Calculated properties

interstitial B at the coincidence interface of Al3Sc(111) with Si-terminated 3C-SiC(111), interfacial solute density of one atom per 1.16 nm², 4:13 surface cells in coincidence at 13.9°, SiC side strained by 4.1% and 4.1%
functional: r²SCAN
remark: not checked against measurements; an idealized interface, with no sites tried inside the SiC
ground-state-site segregation energy from an interstitial site in bulk Al3Sc (negative if energetically favourable): -1.08 eV

α-quartz SiO2 (P3221), Zr on Si's site next to interstitial O, charge -1, spin 1/2, about C1 symmetry, nucleus: Si with 4 O at 1.59 to 1.63 Å, 2.92 Å from the atom with the most spin
functional: PBEsol on HSE06 geometries
N↑ − N↓ in the atom's Voronoi cell: 0.000 electrons

hexagonal La2O3 (P-3m1, no. 164), F–Si defect pair (F_O–Si_La), charge +1, spin 1/2, on the O site with 6 La at a mean 2.73 Å, about C1 symmetry, nucleus: Si with 4 O at 1.65 to 1.68 Å, part of the defect, 3.97 Å from the atom with the most spin
functional: PBEsol on HSE06 geometries
remark: this charge is never the stable one; the cell is far too small for this state; the isotropic part lacks core polarization
²⁹Si isotropic hyperfine coupling constant: -15.3 MHz
anisotropic HF interaction constant b for ²⁹Si (defined by A∥ = a + 2b): -0.21 MHz

near-surface diffusion of atomic F into the Ir(111) slab, 1.7 F atoms/nm², from the most stable surface site to the most stable site 2.15–4.3 Å below the surface
functional: BEEF-vdW on rescaled rev-vdW-DF2 geometries
remark: not checked against measurements; the saddle leads to a state with a displaced host atom
Ea (overall, without ZPE): 6.36 eV

formation of Ta(N(CH3)2)Br4 and Al(N(CH3)2)2Br from TaBr5 and Al(N(CH3)2)3 via gas-phase ligand exchange
functional: ωB97M-V//ωB97X-D3(BJ)
remark: not checked against measurements
ΔH of reaction at 298 K: -86.5 kJ/mol
reaction free energy ΔG at 100 °C and 1 bar: -98.3 kJ/mol
reaction free energy ΔG at 200 °C and 1 bar: -101.3 kJ/mol
reaction free energy ΔG at 300 °C and 1 bar: -104.4 kJ/mol
reaction free energy ΔG at 400 °C and 1 bar: -107.4 kJ/mol

H loss from SiH3CH3* to give SiH2CH3* and H* on the Si-terminated (112) facet of tetragonal-phase MoSi2 already carrying 6.5 Br adatoms per nm², 1.24 nm² surface supercell
functional: rev-vdW-DF2
remark: the layer has a lower arrangement that the search missed; the surface itself rearranges; the layer rearranges into a higher form than its reference, and a lower one may exist
dTS(Si-H), breaking bond: 1.65 angstrom
imaginary frequency of the transition state (magnitude, rigid slab): 31 cm^-1
net atomic Bader charges summed over the adsorbate in the transition state: 0.00 e
zero-point energy correction to the forward activation energy: -0.03 eV

hexagonal SiC (P6_3mc, no. 186), P replacing Si at the C-core Frank partial of vacancy type, 4H polytype, b = 1/4[0001], ξ along ⟨11-20⟩, faulted (0001) plane, lowest-energy core among those searched, 12.3 Å line length per defect
functional: HSE06 on r²SCAN geometries
remark: the same calculation in r2SCAN missed its lab check in Si
defect–dislocation interaction energy at defect charge q = +1, with attraction counted as positive: 0.62 eV

C-type Sc2O3, Mg–Mg defect pair (Mg_Sc–Mg_Sc), charge 0, on the Sc site with 6 O at 2.08 to 2.16 Å and the Sc site with 6 O at 2.12 Å, atom: O with 1 O at 1.53 Å, 2 Mg at 2.04 to 2.34 Å and 1 Sc at 2.29 Å, 2.0 Å from the defect
functional: r²SCAN ΔSCF
remark: such values missed their lab check
initial-state O 1s binding-energy shift with respect to the pristine crystal: 2.13 eV

gaseous YCl2, name: yttrium dichloride
functional: G0W0@ωB97X-D3(BJ)//ωB97X-D3(BJ)
remark: not checked against measurements
vertical ionization energy from occupied level 1 (counted from the HOMO, degenerate levels as one): 6.8 eV
vertical ionization energy from occupied level 2 (counted from the HOMO, degenerate levels as one): 11.7 eV
vertical ionization energy from occupied level 3 (counted from the HOMO, degenerate levels as one): 11.8 eV
vertical ionization energy from occupied level 4 (counted from the HOMO, degenerate levels as one): 12.1 eV
vertical ionization energy from occupied level 5 (counted from the HOMO, degenerate levels as one): 12.7 eV
vertical ionization energy from occupied level 6 (counted from the HOMO, degenerate levels as one): 24.0 eV

a-In–Ga–Zn–O with cation ratio In:Ga:Zn = 2:1:3, O atom (bonded to 1 In and 3 Zn; 3.32 Å from the defect) at interstitial H (charge +1; as a hydroxyl; nearest metals Ga at 2.5 Å, In at 2.5 Å, Ga at 2.8 Å, Zn at 2.9 Å and In at 2.9 Å)
functional: HSE06 on r²SCAN geometries
remark: such values missed their lab check; a learned potential made the glass
¹⁷O C_Q: 1.56 MHz

perovskite BaTiO3 with 4 La for Ba and 4 Sc for Ti in 8 formula units, one quasi-random cell, stress-free, space group Cc, pseudocubic axes a ≤ b ≤ c, single domain at 0 K and fixed strain
functional: GGA-PBEsol
remark: the same calculation in r2SCAN+rVV10 missed its lab check; the cell is polar, so this may be a frozen ferroelectric's response
differential permittivity along b averaged over fields from −1 to +1 MV/cm: 56.1
ΔPb at 1 MV/cm (stiffer polarity): 4.40 μC/cm²
stored energy density at 1 MV/cm along the b axis for the stiffer field polarity: 2.15 J/cm³
P_ind along b at 1 MV/cm (softer field polarity): 5.36 μC/cm²
b-axis energy storage density (ESD) at 1 MV/cm in the softer sense: 2.81 J/cm³

GaAs (F-43m), (111) surface, 19.6 Å slab, with a stepped cut in a cell of 8.02 × 8.02 Å at 60°, on one of the slab's two faces, for the As atom 0.14 Å below the outermost atom
functional: r²SCAN
remark: may depend on the slab's thickness
Bader charge: -0.80 e
closest As-Ga contact: 2.494 angstrom

surface obtained by adding 2.5 Cl atoms per nm² to bare Mo(100), recoil ejection of Cl from the surface, outermost Cl atom with 2 Cl-Mo bonds to the surface, recoil along the outward surface normal, 0.79 nm² cell, 0 K
functional: r²SCAN molecular dynamics
remark: this method missed its lab check on differences between elements' cohesive energies; the fragment may still share charge with the slab where its flight was stopped
recoil energy at the ejection threshold: 4.82 eV
ratio of threshold recoil energy to frozen-atom removal energy: 1.03

reaction Rh(EtCp)(chd)* → Rh(cyclo[CH2CHCHCHCHCH])(EtCp)* + H* on Rh(111) precovered with 7.6 CO per nm², 1.57 nm² cell, chd: 1,3-cyclohexadiene
functional: RPBE//rev-vdW-DF2
remark: any barrier to entering the layer is left out; the top lies below the separated reactants or products
apparent activation energy relative to the gas-phase reactant: 0.92 eV

isolated fluorine atom on freestanding graphene with a one-ring, six-atom nanopore whose 6 rim carbons are replaced by oxygen
functional: transition-state theory on r²SCAN+rVV10
remark: not checked against measurements; an electronic state is unsure; rough, by a factor of ten or more; no tunnelling
decadic logarithm of the rate coefficient in s⁻¹ for surmounting the through-sheet barrier from the landing site at 25 °C: -16.5
log10 ν₀ for crossing through the sheet from the landing site, 25 °C (ν₀ in s⁻¹): 13.8
decadic logarithm of the rate coefficient in s⁻¹ for surmounting the through-sheet barrier from the landing site at 400 °C: 0.2
log10 ν₀ for crossing through the sheet from the landing site, 400 °C (ν₀ in s⁻¹): 13.6

bare, unpassivated (001) surface of the monoclinic polymorph of HfO2, N atom (in C4H13N2Si; bonded to 2 C and Si) of reacted SiH(NMe2)3 (split into C4H13N2Si (on Hf and O) and C2H6N (on Hf)), adsorbed at an areal density of 0.95/nm²
functional: r²SCAN ΔSCF on r²SCAN+rVV10 geometries
remark: its lab check passed, but had no case like this; the surface is metastable, as it has a lower form; other products may be lower
EB(N 1s) (adsorbate-free surface E_vac = 0, calibrated to one experimental line): 404.04 eV

a-In-Ga-O (cation ratio In:Ga = 2:1), O atom (bonded to 3 In and 1 Ga; 2.87 Å from the defect) at two interstitial H from a split H2 (charge 0; as one H on metal and a hydroxyl; the metals nearest to either H are In at 1.7 Å, Ga at 2.5 Å, In at 2.7 Å, In at 2.8 Å and In at 3.0 Å)
functional: HSE06 on r²SCAN geometries
remark: such values missed their lab check; a learned potential made the glass
¹⁷O C_Q: 2.22 MHz

wurtzite GaN (P63mc), Li on Ga's site next to interstitial H, charge +1, spin 1, about Cs symmetry, nucleus: Ga with 4 N at 1.91 to 1.99 Å and 1 Li at 2.59 Å, 1.99 Å from the atom with the most spin, mean of 2 alike
functional: HSE
e²qQ/h for ⁶⁹Ga: 25.0 MHz
EFG asymmetry (Vxx − Vyy)/Vzz: 0.43
N↑ − N↓ in the atom's Voronoi cell: -0.002 electrons
s contribution to the site's PAW-sphere spin magnetisation: -0.005 electrons
net p-electron spin within the atom's projector augmented-wave sphere: -0.006 electrons
d-projected spin magnetization within the atom's PAW sphere: 0.010 electrons

Si vacancy near the interface of a HfO2/SiO2 stack on Si(110), 0.6 Å into the Si from interface 4, the lower (110) face of Si against SiO2, at a site bonded to 1 O + 3 Si
functional: HSE
remark: one site in one model; a metastable level; includes a wider rearrangement of the stack; not converged with the cell's size; this method missed its lab check
optical (vertical) transition level ε_opt(+2→+1) above the valence band edge of Si: 0.75 eV
lattice relaxation energy following the vertical +2 → +1 transition: 0.43 eV
optical (vertical) transition level ε_opt(+1→+2) above the valence band edge of Si: -0.10 eV
lattice relaxation energy following the vertical +1 → +2 transition: 0.42 eV
configuration-coordinate difference ΔQ between the +2 and +1 charge states: 2.9 amu^½ Å

the transition state of the gas-phase reaction MoCp2 + Si(OH)(OSiH3)3 → MoH(OSi(OSiH3)3)Cp2, triplet path; second reactant: a molecular model of a lone silanol; surface modeled: silica
functional: ωB97X-D3(BJ)
imaginary frequency ν‡ (absolute value): 716 cm^-1
net charge of the first reactant fragment from Hirshfeld population analysis: 0.57 e
α minus β electron population on the first reactant's atoms: 1.87

SiIOC(CH3)(CHC(CH3)(O))(ads) → acac(ads) + SiI(ads) on NiSi(010) with Ni/Si termination (axes b < a < c), acac: acetylacetonate
functional: optB88-vdW//rev-vdW-DF2
remark: the same calculation in rev-vdW-DF2 missed its lab check
activation energy from the adsorbed reactant: 0.02 eV

monolayer of MoS2, one impact of a neutral 5 eV F atom, incident along the normal, aimed at a point 0.1 Å from the highest Mo atom, on a line that passes 1.77 Å from S at the top and 1.80 Å from S at the top, slab at 0 K, at the moment of the greatest force on the projectile
functional: r²SCAN molecular dynamics
remark: one trajectory, not a mean
force on the incident particle: 10.6 eV/Å
nearest-neighbour projectile–S separation dNN: 1.41 angstrom
instantaneous penetration depth of the projectile from the topmost host atom (negative above it): -0.95 angstrom
projectile kinetic energy: 0.32 eV

gaseous BCl2(NC4H8), name: dichloro(pyrrolidino)borane
functional: r²SCAN-D4//ωB97X-D3(BJ)
remark: not checked against measurements; the ion is at best metastable; a dipole-bound anion wouldn't show in this basis
adiabatic electron affinity (AEA): -0.44 eV

Ru(cod)(CO)3 adsorbed on Ru(0001) precovered with 10.1 H per nm², 1.59 nm² cell, cod: 1,5-cyclooctadiene
functional: r²SCAN+rVV10//rev-vdW-DF2
remark: the same calculation in rev-vdW-DF2 missed its lab check on clean surfaces; a bond is so stretched that an adsorbate may be little more than its pieces; a ligand is bound by another atom than usual; the search may have missed a lower arrangement of the layer
E_ads (negative if bound): -4.06 eV
ΔE_ads relative to the clean surface (positive = weaker adsorption): 0.72 eV